Computed values

| compound | space group | system | method | remark | result |
|---|---|---|---|---|---|
| W | Pm-3n | dissolved Fe | RPBE on r2SCAN geometries | the same calculation in r2SCAN missed its lab check on differences between solutes | activation energy for vacancy-mediated diffusion at equilibrium, referenced to the most stable site 6.21 eV |
| α-cristobalite SiO2(101) with 4.9 F atoms per nm² | - | ligand transfer F* + Al(CH3)2(OCH3) → OCH3* + AlF(CH3)2, which hands OCH3 to a top Si atom (originally bonded to 3 O and 1 F), periodic surface cell, 1.63 nm² in area | RPBE//r2SCAN+rVV10 | not checked against measurements | pre-reaction adsorption energy, negative for a bound state 0.16 eV; reaction energy ΔE = E(separated products) − E(separated reactants) -0.26 eV |
| the aqueous cleavage of the Si-O bond of Si(CH3)F2-OSiH3 (a cluster model of a low-k organosilicate) by HF | - | 3 further explicit waters, etchant at 1 mol/L, associative path | LC-ωPBE-D3(BJ)/SMD//B3LYP-D4 | this method missed its lab check | complexation free energy at 25 °C (reactant complex minus separated reactants) 34.7 kJ/mol; free energy of activation from the separated reactants to the first transition state at 25 °C (Si–F bond formation with 2 hydrogen transfers) 54.3 kJ/mol; Gibbs free energy of the first intermediate (adduct) relative to the separated reactants at 25 °C 44.3 kJ/mol; G_rel of the 2nd TS (H transfer, 25 °C, reference: reactants at infinite separation) 52.4 kJ/mol; second-intermediate free energy referenced to the free reactants (adduct, 25 °C) 50.0 kJ/mol; TS3 free energy vs. free reactants (Si-O bond rupture, 25 °C) 54.0 kJ/mol |
| AlH(CH3) on Al-terminated Al3Ti(110) with 15.0 F atoms per nm² preadsorbed | - | slab area 1.4 × 10⁻¹⁴ cm² per cell | rev-vdW-DF2 | this method missed its lab check on clean surfaces; the surface itself rearranges; the layer has a lower arrangement that the search missed; may include a further rebuilding of the surface; it binds differently on the clean surface | coverage-induced change in adsorption energy from the clean surface (positive if weaker) -0.07 eV |
| amorphous Cu50Ta50 with one added B atom | - | optimized from starting points in the largest free-volume pockets, avg. over sites | DFT-r2SCAN | not checked against measurements; a learned potential made the glass | solution energy with bulk boron as the reference state -0.59 eV; saddle-point energy of the lowest-barrier hop relative to bulk B 0.32 eV |
| H-covered InN(0001) | - | reaction H2O(g) + H* → OH* + H2(g) (exchange with a surface group; the molecule's H atom bonds to the surface group's H atom, and the rest of the molecule stays on the surface) at a surface In atom, H on three top atoms in four, 1.30 nm² cell | r2SCAN+rVV10 | not checked against measurements | surface reaction barrier from the adsorbed reactant, E_act 0.68 eV; transition-state energy relative to the separated reactants -0.48 eV; reverse activation barrier measured from the adsorbed final state 0.26 eV |
| vacuum-separated HfO2 (001) slab containing 6 cation planes and constructed from the non-centrosymmetric orthorhombic structure (space group Pca2_1) | - | c polar, 52 Å² 1×2 cell, 2 × (OH⁻ on the P+ surface, H⁺ on the P− surface), 1 Mg replacing Hf in the outermost cation layer at P−, 1 oxygen vacancy per cell | PBEsol on r2SCAN+rVV10 geometries | the same calculation in r2SCAN+rVV10 missed its lab check; the doped film is only metastable with the dopants in the middle; includes a lasting rearrangement of the host with the dopants in the middle; includes a rearrangement of a face with the dopants in the middle | segregation energy relative to the film centre, negative if favourable -0.559 eV per Mg |
| step 1,3-cyclohexadiene* → cyclo[CH2CHCHCHCHCH]* + H* on Mo(110) bearing a precoverage of 10.7 F atoms per nm² | - | 1.12 nm² cell, chd: 1,3-cyclohexadiene | harmonic transition-state theory on optB88-vdW//rev-vdW-DF2 | the same calculation in rev-vdW-DF2 missed its lab check on clean surfaces' barriers; the layer rearranges into a higher form than its reference, and a lower one may exist; the layer has a lower arrangement that the search missed; may be too fast, as any rise to the separated fragments isn't counted | log10 of the forward rate constant in s⁻¹ at 200 °C 11.3; log10 of the forward rate constant in s⁻¹ at 300 °C 11.6; log10 of the forward rate constant in s⁻¹ at 400 °C 11.9 |
| polar orthorhombic (Pca21) HfO2 with La on 6.25% of the cation sites and compensating vacancies on 1.56% of the O sites | - | clamped to the polar phase's (111) plane at +1% biaxial strain, in its own lowest orientation, one quasi-random Hf30La2O63 cell | HSE06 on r2SCAN+rVV10 geometries | not checked against measurements | energy relative to the polar o-phase (Pca2_1) film 0.0 meV per formula unit |
| amorphous mixed oxide of indium, gallium and zinc in the atomic proportions 1:4:1 | - | O atom (neighbours Ga at 1.90 Å (which has 4 O), Zn at 1.99 Å (3 O), Zn at 2.12 Å (4 O), Ga at 2.34 Å (4 O); 2.42 Å from the defect) at an O vacancy (charge +1; the missing O was bonded to 2 Ga and 1 Zn; nearest metals Ga at 1.7 Å, Zn at 1.7 Å, Ga at 2.9 Å, Ga at 3.1 Å and Ga at 3.3 Å) | HSE06 on r2SCAN geometries | not checked against measurements; a learned potential made the glass; this form is never the stable one in HSE06 | isotropic hyperfine interaction constant of the ¹⁷O nucleus -154 MHz; ¹⁷O hyperfine tensor eigenvalue closest to zero -131 MHz; principal value of A(¹⁷O) with the second-largest magnitude -131 MHz; principal value of A(¹⁷O) with the largest magnitude -199 MHz |
| lone Mn atom adsorbed on Ru(0001) with both in-plane lattice constants expanded by 1.5% | - | - | transition-state theory on PBEsol with r2SCAN+rVV10's prefactor | not checked against measurements | hopping rate per path in the easiest direction at 25 °C 2.8e+08 s⁻¹; hopping rate per path in the easiest direction at 100 °C 1.7e+09 s⁻¹; hopping rate per path in the easiest direction at 250 °C 1.4e+10 s⁻¹; hopping rate per path in the easiest direction at 400 °C 4.3e+10 s⁻¹ |
| the second transition state in the aqueous cleavage of the Si-O bond of Si(OH)3-OH by acid hydrolysis with H3O⁺ | - | no further explicit waters, etchant at 1 mol/L, associative path; at this point: Si-O breaks | ωB97M-V/SMD//B3LYP-D4 | - | Wiberg bond index of the Si–O bond to the leaving group 0.05; IAO net charge q(Si) of the central atom 1.99 e; partial charge on the leaving oxygen from intrinsic atomic orbital analysis -0.77 e |
| MgO | - | Ga_Mg–Na_Mg pair, defect charge of 0 | DFT-r2SCAN | - | Mg Bader charge (one atom, 4.4 Å from the defect center) 1.67 e |
| the gas-phase ligand exchange InF3 + SiH2I2 → InF2I + SiH2FI | - | - | r2SCAN-D4//ωB97X-D3(BJ) | not checked against measurements | molar reaction enthalpy Δ_rH at T = 298 K -149.4 kJ/mol |
| wurtzite ZnO with Ce on 4.17% of the cation sites and compensating vacancies on 4.17% of the cation sites | - | stress-free, one quasi-random Zn44Ce2O48 cell, lowest unconstrained path found for polarization reversal in 48 formula units | HSE06 on r2SCAN+rVV10 geometries | - | calculated bandgap (at the transition state) 2.7 eV |
| In–N bond cleavage in In(OH)F(H2O)-NHIn(OH)2(H2O) (a cluster model of InN) by HF in aqueous solution | - | extra explicit waters: 3, etchant: 1 M, path: new group binds to the metal first | ωB97M-V/SMD//B3LYP-D4 | this method missed its lab check; the metal has fewer neighbors than in many solids, so may react far more easily than its film; the metal may hold too few waters; ωB97M-V's barriers on metals are below measured ones; forms with a further bridge, which can be much lower, were left out | in vacuo electronic energy contribution to the free energy of activation at 25 °C 68.1 kJ/mol; continuum solvation contribution to ΔG‡ at 25 °C -1.5 kJ/mol; ΔZPVE term in ΔG‡ (25 °C) -1.2 kJ/mol; finite-temperature enthalpy correction to the Gibbs free energy barrier (without ZPVE) at 25 °C -3.7 kJ/mol; entropic component of the activation free energy (−TΔS, 25 °C) 6.7 kJ/mol |
| amorphous mixed oxide of indium, gallium and zinc in the atomic proportions 2:3:1 | - | O atom (bonded to 1 In and 2 Ga; to 2 In and 2 Ga without the defect; 1.83 Å from the defect) at an O vacancy (charge +2; the missing O was bonded to 2 In and 2 Ga; nearest metals Ga at 2.2 Å, In at 2.4 Å, In at 2.5 Å, Ga at 3.0 Å and Ga at 3.3 Å) | DFT-r2SCAN | not checked against measurements; a learned potential made the glass; without the cell's charged background, about 0.2 eV higher per unit of positive charge; with the core hole its sign may differ | O 1s binding energy shift without final-state effects, relative to the O average in the defect-free film 0.41 eV; initial-state O 1s core-level binding energy shift relative to the same atom in the defect-free structure 0.39 eV |
| Al vacancy near the SiO2/polar-Al0.25Ga0.75N interfaces | - | interface 2: N-polar Al0.25Ga0.75N(000-1) against SiO2, site 3.9 Å into Al0.25Ga0.75N with 4 N neighbours | DFT-HSE06 | one site in one model; not converged with the cell's size; an unsure charge correction; this method missed its lab check | trap energy E_T − E_V for the -2/-3 transition, with respect to the Al0.25Ga0.75N valence band 2.11 eV; E_C − E_t (-2/-3, Al0.25Ga0.75N) 1.61 eV; (-2/-3) charge transition level above the a-SiO2 VBM 3.04 eV; depth of the (-2/-3) defect level below the conduction band edge of amorphous SiO2 4.43 eV |
| epitaxial Al0.25Ga0.75As on GaAs(001) with no misfit strain relaxation | - | As atom (bonded to 1 Al at 2.42 Å and 3 Ga at 2.45 to 2.49 Å; 4.1 Å from the defect's centre; 4.9 Å into the Al0.25Ga0.75As from the interface) at Ga on As's site (charge -2; 5.0 Å into the Al0.25Ga0.75As from the interface) in a stack | PBEsol ΔSCF on HSE06 geometries | atoms' shifts narrowly missed their lab check; one small model of the interface; the alloy is an ordered stand-in; includes this model's interface dipole | As 3d core-level shift relative to the mean binding energy inside defect-free GaAs -0.53 eV; initial-state contribution to the As 3d core-level shift relative to the mean line position inside defect-free GaAs -0.58 eV; As 3d final-state shift vs. the average peak position in the interior of the pristine GaAs 0.05 eV |
| reaction of the H2F3⁻ anion with Si(CH3)(NH2)2–NHSiH3 (model compound for SiCN) that cleaves the Si–N linkage in water | - | 3 extra explicit H2O, [etchant] = 1 M, associative pathway | PBE0-D3(BJ)/SMD//B3LYP-D4 | this method missed its lab check | Gibbs energy ΔG at 25 °C of the third intermediate (an adduct) referenced to infinitely separated reactants -40.6 kJ/mol; Gibbs free energy of the fourth intermediate (adduct) relative to the separated reactants at 25 °C -16.9 kJ/mol; G_rel (TS5, H transfer, 25 °C, zero at separated reactants) -17.7 kJ/mol; Gibbs free energy at 25 °C of adduct intermediate Int5 referenced to the infinitely separated reactants -15.8 kJ/mol; TS6 Gibbs energy vs. free reactants (Si-N bond rupture, 25 °C) -7.5 kJ/mol; relative free energy of the product complex (PC) at 25 °C, with the sum of the isolated reactants set to zero -61.1 kJ/mol |
| gaseous IrO4 | - | name: iridium tetroxide | binary-encounter-Bethe (BEB) theory on Hartree-Fock orbitals with an ωB97M-V threshold | not checked against measurements; its ionization threshold is unsure | ionization rate constant K_iz for Maxwellian electrons at T_e = 2 eV 4.5e-17 m³/s; ionization rate constant K_iz for Maxwellian electrons at T_e = 3 eV 5.5e-16 m³/s |
| CCHCHC* → CHCHC* + C* on an Si-terminated (10-11) surface of hexagonal-phase MoSi2 | - | - | rev-vdW-DF2 | - | carbon–carbon distance in the transition structure (bond being broken) 2.10 angstrom; magnitude of the imaginary vibrational wavenumber at the saddle point, slab kept rigid 407 1/cm; net charge on the adsorbate at the saddle point (Bader partitioning) -3.98 e; ΔE_ZPE‡ for the forward reaction -0.10 eV |
| O interstitial near the amorphous HfO2/amorphous InGa3Zn2O8 interface | - | 0.0 Å into amorphous HfO2 from interface 2, bonded to 2 O at charge +2 and to 2 Hf + 1 In + 1 Zn at charge -2 | DFT-HSE06 | one site in one model; includes a wider rearrangement of the stack; the defect moves or rebonds away from this site; not converged with the cell's size; this method missed its lab check | effective correlation energy U_eff at charge state -1 -0.50 eV |
| reactant-side complex in the gas-phase protolytic ligand exchange PtF6 + CH3C(O)OH → Pt(CH3C(O)O)F5 + HF | - | spin triplet | r2SCAN-D4//ωB97X-D3(BJ) | not checked against measurements; strong spin-orbit coupling is left out | enthalpy change from the free reactants at 298 K -79.8 kJ/mol |